compound, symmetry, system, functional, remark, energy relative to the fcc structure [meV/atom]
hcp silver, -, initial structure: hcp, LDA, doubtful: it includes the strain energy of another functional's geometry, 7.02
Pb, Im-3m, -, PBE, doubtful: it includes the strain energy of another functional's geometry, 50.60